Compound  Symmetry  Case  Theory  Remark  Result
TiTaMo₅  No. 42  -  PBEsol  -  ΔEf -0.1 eV per atom
Zr₄RuNi  No. 123  -  PBEsol  -  ΔEf -0.3 eV per atom
Ni₂CuGa  No. 123  -  r2SCAN  -  ΔEf -0.3 eV per atom
ordered PbS₀.₅Te₀.₅  No. 160  -  r2SCAN  -  directionally averaged hole effective mass (harmonic mean) 0.163 m0
NpSeO₅  -  2D slab  PBEsol  -  maximum local spin moment 0.767 Bohr magnetons
CaNi₂Sb₂  No. 139  -  PBEsol  -  ΔEf -0.5 eV per atom
CoNi₂  No. 164  -  WC  -  magnetic moment 1.0 Bohr magnetons per atom
NbRu₅Al₄  No. 123  P = 5 GPa  MS-PBEl  -  electronic DOS in a window of about ±0.2 eV centered on the Fermi energy 0.586 states/eV per atom
monoclinic CaGe₂O₅  -  -  r2SCAN  -  CBM effective mass 0.35 m0
SnHgS2  P-3m1  -  PBEsol  -  lattice parameter a 3.625 Å; unit-cell parameter c 8.842 Å; density ρ 6.329 g/cc; ⟨dNN⟩ 2.827 Å
Ba₃SrGe₂O₆  No. 164  (101̄0)-plane biaxial strain: -1%  rev-vdW-DF2  -  directionally averaged hole effective mass (harmonic mean) 1.011 m0
Sc₂TaCo₂  No. 65  -  MACE-MPA-0 (machine-learned potential)  without LO-TO splitting  highest optical phonon frequency at Γ 201 cm^-1
YSc₂ZnN  No. 123  -  HSE06  -  cell volume per atom 19 Å³ per atom
Ba₂MnZn₂As₂O₂  No. 139  collinear AFM, moments changing sign from one (001) plane to the next  PBEsol+SOC  -  magnetic moment 0.0 Bohr magnetons per atom
Y2Pt4PbGa  P312  -  PBEsol  -  cell volume per atom 19 Å³ per atom
Sr₄MgZnSb₄  No. 8  (001)-plane biaxial strain: -0.75%  evGW0@r²SCAN  -  calculated lowest direct bandgap 1.533 eV